Calculated properties

compound & symmetry & case & theory & result \\
\hline
Zr$_2$Al$_3$ & Fdd2, orthorhombic & (001) biaxial strain, ε = -1% & DFT (LDA) & electronic density of states near the Fermi level (within about 0.2 eV) 0.581 states/eV per atom \\
IrNiSi$_4$ & R$\bar{3}$m, rhombohedral & uniaxially strained by +0.8% along [0001] & DFT (PBEsol) & electronic density of states near the Fermi level (within about 0.2 eV) 0.219 states/eV per atom; strain energy per atom 0.573 meV per atom; tension-positive uniaxial stress 1.513 GPa \\
AgSnSb & P3m1, trigonal & - & DFT (PBEsol) & electronic density of states near the Fermi level (within about 0.2 eV) 0.469 states/eV per atom; Fermi-surface average of v$_F$ 10.02 10⁵ m/s \\
fluorite-type PbO$_2$ & - & at a pressure of 1.5 GPa & vdW-DF2 & electronic density of states near the Fermi level (within about 0.2 eV) 0.479 states/eV per atom; Fermi-surface average of v$_F$ 1.796 10⁵ m/s \\